DFT results

An In atom (bonded to 4 O; 3.55 Å from the defect) at an O vacancy holding two H (charge 0; as two H on metals; the missing O was bonded to 3 In and 1 Ga; nearest metals Ga at 2.1 Å, In at 2.2 Å, In at 2.2 Å, In at 2.3 Å and In at 3.6 Å) in a-InGaO (In:Ga = 3:1) was studied in r²SCAN (remark: not checked against measurements; a learned potential made the glass; with the core hole its sign may differ), where its initial-state In 1s core-level binding energy shift relative to the In average in the defect-free film equals 0.14 eV and its change in the atom's initial-state In 1s binding energy on introducing the defect equals -0.07 eV.